Simulation summary

- lithium zinc germanate [Pc, #7]: py-sc-fermi, on r2SCAN's energies with HSE06's band edges (remark: for the dopant alone) Fermi level at 300 K, below the conduction-band bottom 1.17 eV